Calculated properties

According to vdW-DF2, Al4N3P (Amm2, orthorhombic) has a ΔE_f of -1.27 eV per atom. According to DFT-r2SCAN, PbBeSSe (Pmm2, orthorhombic) has a computed energy band gap of 0.00 eV. At the MACE-MPA-0 (machine-learned potential) level, TiTaSi4 (F222, orthorhombic) (-1.6% [100] uniaxial strain) shows an average volume per atom of 14.2 A^3/atom. According to DFT-r2SCAN, InAl2BP4 (P3m1, trigonal) (-0.75% [0001] uniaxial strain) has a cell length a of 3.780 Å, a c of 12.59 Å, a ρ_calc of 3.236 g cm⁻³, a mean nearest-neighbour (NN) spacing of 2.249 Å, a shortest Al–neighbor distance in the first coordination shell of 2.325 Å and a longest Al–neighbour distance in the first coordination sphere of 2.368 Å. According to PBE+D3(BJ), orthorhombic zinc silicon nitride (Pna2_1, orthorhombic) (+1.5% [100] uniaxial strain, lateral dimensions fixed) has a computed energy band gap of 3.27 eV. According to DFT-r2SCAN, RuCoNi2Si8 (R3m, rhombohedral) (shear strain of +2.25% between the [1-100] and [0001] directions) has an electronic density of states near the Fermi level (within about 0.4 eV) of 0.245 states/eV per atom, an E_strained − E_unstrained of 1.286 meV per atom and a τ of 1.409 GPa. According to DFT-PBE, a two-dimensional crystal of calcium diiodide (CaI2) has an electron effective mass of 0.67 m₀. At the DFT-PBEsol level, Ga2NP (Pmn21) (remark: without LO-TO splitting) shows a highest Γ-point phonon frequency of 566 cm^-1.